Compound & Symmetry & Theory & Remark & Result \\
\hline
trigonal CdCu$_{3}$S$_{4}$ & P3m1 & SevenNet-0 (machine-learned potential) & without LO-TO splitting & highest zone-center phonon 294 cm⁻¹ \\
hexagonal boron phosphide (BP) & P$\bar{6}$m2 & WC & - & density of states within about 0.2 eV of the Fermi level 0.303 states/eV per atom; mean Fermi velocity 14.93 10⁵ m/s; energy relative to the zinc blende structure 1254 meV/atom \\